{"formula": "the gas-phase dissociative ionization e⁻ + Rh(MeCp)(C2H4) → Rh(C2H4) + MeCp⁺ + 2 e⁻", "xc": "ωB97M-V//ωB97X-D3(BJ)", "remark": "not checked against measurements; a ground state's spin is unsure", "thermochemical threshold E_th(0 K) [eV]": 11.14}
{"formula": "Br⁻ + WOBr2⁺ ion-pair channel of gas-phase WOBr3 under electron impact", "xc": "PBE0-D3(BJ)//ωB97X-D3(BJ)", "remark": "not checked against measurements", "thermochemical threshold E_th(0 K) [eV]": 8.44}
{"formula": "gas-phase dissociative electron attachment e⁻ + GaMe3(OH2) → GaMe2(OH2) + CH3⁻", "xc": "r2SCAN-D4//ωB97X-D3(BJ)", "remark": "not checked against measurements", "thermochemical threshold E_th(0 K) [eV]": 3.19}
{"formula": "dissociative ionization of gaseous InH2(NiPr2) by electron impact to give InH2, rearranged NiPr2⁺ and 2 outgoing electrons", "xc": "r2SCAN-D4//ωB97X-D3(BJ)", "remark": "not checked against measurements", "thermochemical threshold E_th(0 K) [eV]": 7.67}
{"formula": "reaction AsS2(g) + e⁻ → AsS(g) + S⁻(g)", "xc": "PBE0-D3(BJ)//ωB97X-D3(BJ)", "remark": "not checked against measurements", "thermochemical threshold E_th(0 K) [eV]": 0.69}
{"formula": "gas-phase dissociative electron attachment e⁻ + Sb(vinyl)3 → Sb(vinyl)2⁻ + C2H3", "xc": "r2SCAN-D4//ωB97X-D3(BJ)", "remark": "not checked against measurements", "thermochemical threshold E_th(0 K) [eV]": 1.06}
{"formula": "the gas-phase ion-pair formation e⁻ + PO2I → PO2⁻ + I⁺ + e⁻", "xc": "CCSD(T)//ωB97X-D3(BJ)", "remark": "not checked against measurements", "thermochemical threshold E_th(0 K) [eV]": 9.00}
{"formula": "the gas-phase dissociative ionization e⁻ + HfH2Cl → HfHCl⁺ + H + 2 e⁻", "xc": "r2SCAN-D4//ωB97X-D3(BJ)", "remark": "not checked against measurements", "thermochemical threshold E_th(0 K) [eV]": 10.32}
{"formula": "dissociative electron attachment to gas-phase CoOI2 yielding CoOI⁻ + I", "xc": "CCSD(T)//ωB97X-D3(BJ)", "remark": "not checked against measurements; a ground state's spin is unsure", "thermochemical threshold E_th(0 K) [eV]": -2.32}
{"formula": "NH2⁻ formation from gaseous Nb(NH2)5 by electron-induced ion-pair dissociation, leaving Nb(NH2)4⁺", "xc": "r2SCAN-D4//ωB97X-D3(BJ)", "remark": "not checked against measurements", "thermochemical threshold E_th(0 K) [eV]": 7.71}
{"formula": "gas-phase dissociative electron attachment e⁻ + Ru(allyl)I(CO) → Ru(allyl)(CO)⁻ + I", "xc": "PBE0-D3(BJ)//ωB97X-D3(BJ)", "remark": "not checked against measurements; a ground state's spin is unsure", "thermochemical threshold E_th(0 K) [eV]": 1.98}
{"formula": "the gas-phase dissociative electron attachment e⁻ + MnBr(CO)2 → MnBr(CO)⁻ + CO", "xc": "ωB97M-V//ωB97X-D3(BJ)", "remark": "not checked against measurements; spin-contaminated", "thermochemical threshold E_th(0 K) [eV]": -0.53}
{"formula": "gas-phase ion-pair formation e⁻ + EtOH → CH2OH⁺ + CH3⁻ + e⁻", "case": "parent molecule: ethanol", "xc": "ωB97M-V//ωB97X-D3(BJ)", "remark": "not checked against measurements", "thermochemical threshold E_th(0 K) [eV]": 11.10}
{"formula": "MoF5⁺ + Cl + 2e⁻ channel in electron ionization of gaseous MoF5Cl", "xc": "r2SCAN-D4//ωB97X-D3(BJ)", "remark": "not checked against measurements", "thermochemical threshold E_th(0 K) [eV]": 12.20}
{"formula": "dissociative electron attachment to gas-phase Ca(O2CH)2 forming O2CH⁻ and Ca(O2CH)", "xc": "B2GP-PLYP-D3(BJ)//ωB97X-D3(BJ)", "remark": "not checked against measurements", "thermochemical threshold E_th(0 K) [eV]": 2.29}
{"formula": "H⁻ formation from gaseous MoH6 by electron-induced ion-pair dissociation, leaving a rearranged MoH5⁺ fragment", "xc": "CCSD(T)//ωB97X-D3(BJ)", "remark": "not checked against measurements", "thermochemical threshold E_th(0 K) [eV]": 9.42}
{"formula": "gas-phase ion-pair formation e⁻ + nPr → C2H4⁺ + CH3⁻ + e⁻", "case": "parent molecule: propyl radical", "xc": "CCSD(T)//ωB97X-D3(BJ)", "remark": "not checked against measurements", "thermochemical threshold E_th(0 K) [eV]": 11.36}
{"formula": "dissociative electron ionisation of an isolated TaOF molecule giving neutral TaF, O⁺ and 2 outgoing electrons", "xc": "ωB97M-V//ωB97X-D3(BJ)", "remark": "not checked against measurements; spin-contaminated", "thermochemical threshold E_th(0 K) [eV]": 21.45}
{"formula": "gas-phase dissociative attachment (e + GaF3(CO) → CO + GaF3⁻)", "xc": "ωB97M-V//ωB97X-D3(BJ)", "remark": "not checked against measurements", "thermochemical threshold E_th(0 K) [eV]": -1.38}
{"formula": "gas-phase dissociative ionization e⁻ + Al(iPr)3 → Al(iPr)2 + iPr⁺ + 2 e⁻", "xc": "r2SCAN-D4//ωB97X-D3(BJ)", "remark": "not checked against measurements", "thermochemical threshold E_th(0 K) [eV]": 10.10}
{"formula": "the gas-phase dissociative ionization e⁻ + GeH2Et → GeHEt⁺ + H + 2 e⁻", "xc": "B2GP-PLYP-D3(BJ)//ωB97X-D3(BJ)", "remark": "not checked against measurements", "thermochemical threshold E_th(0 K) [eV]": 10.46}
{"formula": "dissociative electron ionisation of an isolated TiO(OH) molecule giving neutral Ti(OH), O⁺ and 2 outgoing electrons", "xc": "ωB97M-V//ωB97X-D3(BJ)", "remark": "not checked against measurements; a ground state's spin is unsure", "thermochemical threshold E_th(0 K) [eV]": 20.61}
{"formula": "the gas-phase dissociative electron attachment e⁻ + LuBr2 → LuBr⁻ + Br", "xc": "B2GP-PLYP-D3(BJ)//ωB97X-D3(BJ)", "remark": "not checked against measurements", "thermochemical threshold E_th(0 K) [eV]": 3.47}
{"formula": "Br⁻ + HfOBr⁺ ion-pair channel of gas-phase HfOBr2 under electron impact", "xc": "B2GP-PLYP-D3(BJ)//ωB97X-D3(BJ)", "remark": "not checked against measurements", "thermochemical threshold E_th(0 K) [eV]": 8.68}
{"formula": "gas-phase dissociative electron attachment e⁻ + MeOCH2CH2OMe → CH3OCH2CH2OCH2 + H⁻", "case": "parent molecule: 1,2-dimethoxyethane", "xc": "ωB97M-V//ωB97X-D3(BJ)", "remark": "not checked against measurements", "thermochemical threshold E_th(0 K) [eV]": 3.30}
{"formula": "the gas-phase ion-pair formation e⁻ + BaBr → Ba⁺ + Br⁻ + e⁻", "xc": "ωB97M-V//ωB97X-D3(BJ)", "remark": "not checked against measurements", "thermochemical threshold E_th(0 K) [eV]": 5.88}
{"formula": "PO⁺ + Cl + 2e⁻ channel in electron ionization of gaseous POCl", "xc": "PBE0-D3(BJ)//ωB97X-D3(BJ)", "remark": "not checked against measurements", "thermochemical threshold E_th(0 K) [eV]": 12.40}
{"formula": "dissociative electron ionisation of an isolated RhF(CO)2 molecule giving neutral Rh(CO)2, F⁺ and 2 outgoing electrons", "xc": "ωB97M-V//ωB97X-D3(BJ)", "remark": "not checked against measurements", "thermochemical threshold E_th(0 K) [eV]": 21.82}
{"formula": "the gas-phase dissociative ionization e⁻ + WH2Cl → WH2⁺ (rearranged) + Cl + 2 e⁻", "xc": "CCSD(T)//ωB97X-D3(BJ)", "remark": "not checked against measurements", "thermochemical threshold E_th(0 K) [eV]": 12.61}
{"formula": "gas-phase dissociative ionization e⁻ + SbH2(NHMe) → SbH2⁺ + NHMe + 2 e⁻", "xc": "ωB97M-V//ωB97X-D3(BJ)", "remark": "not checked against measurements", "thermochemical threshold E_th(0 K) [eV]": 10.91}
{"formula": "dissociative electron attachment to gas-phase SiHBr2 yielding SiBr2⁻ + H", "xc": "B2GP-PLYP-D3(BJ)//ωB97X-D3(BJ)", "remark": "not checked against measurements", "thermochemical threshold E_th(0 K) [eV]": 0.58}
{"formula": "gas-phase dissociative electron attachment e⁻ + InMe2(NH2) → InMe2 + NH2⁻", "xc": "PBE0-D3(BJ)//ωB97X-D3(BJ)", "remark": "not checked against measurements", "thermochemical threshold E_th(0 K) [eV]": 2.60}